Calculations on NdZnPO [R-3m] with r²SCAN yield a m*_DOS (electrons) of 2.7 m_0, an effective density of states at the conduction band edge at 300 K of 1.1e+20 per cm³, an energy difference between the first and second conduction bands of 0.52 eV, an effective mass of holes of 0.50 m_0, a hole DOS effective mass of 1.3 m_0 and a N_v at 300 K of 3.7e+19 per cm³.
With r²SCAN, we obtain for orthorhombic FeGeAsO [Pmc2_1] a worst-axis ρ_0λ of 77.8 ×10⁻¹⁶ Ω m².
Calculations on tetragonal PdO with r²SCAN yield a worst-axis ρ_0λ of 88.4 ×10⁻¹⁶ Ω m².
Calculations on trigonal CaMnSnBr6 [P-31c] with r²SCAN+U+rVV10 yield a VB1–VB2 splitting in the spin channel of the VBM of 0.44 eV.